[r2SCAN] near-interfacial V_O defect containing 2 added H atoms, a-HfO2 on a-InGaZnO4, 5.7 angstroms inside the HfO2 (amorphous) from interface 1 (remark: one site in one model; a lower structure may be missing; the passivant doesn't stay bonded at the defect; includes a wider rearrangement of the stack; not checked against measurements): dissociation energy into 2 separate interstitial H atoms 5.6 Å into amorphous HfO2 (positive if bound), Fermi level at the valence band maximum of amorphous InGaZnO4 = 0.11 eV, H binding energy, positive when bound, referenced to 2 separate H_i 5.6 Å into a-HfO2, EF at mid-gap of a-InGaZnO4 = 0.11 eV, Eb (positive = bound) vs. 2 isolated interstitial H atoms 5.6 Å into a-HfO2, EF at the CBM of a-InGaZnO4 = 0.11 eV
[r2SCAN] near-interfacial V_O defect containing 2 added H atoms, a-HfO2 on a-In3GaZn2O8, 0.0 angstroms inside the HfO2 (amorphous) from interface 2 (remark: one site in one model; includes a wider rearrangement of the stack; a lower structure may be missing; the passivant doesn't stay bonded at the defect; a nearby site is lower; a lower state of another sort isn't counted; not checked against measurements): dissociation energy into 2 separate interstitial H atoms 5.6 Å into amorphous HfO2 (positive if bound), Fermi level at the valence band maximum of amorphous In3GaZn2O8 = -0.71 eV, H binding energy, positive when bound, referenced to 2 separate H_i 5.6 Å into a-HfO2, EF at mid-gap of a-In3GaZn2O8 = -0.71 eV, Eb (positive = bound) vs. 2 isolated interstitial H atoms 5.6 Å into a-HfO2, EF at the CBM of a-In3GaZn2O8 = -0.71 eV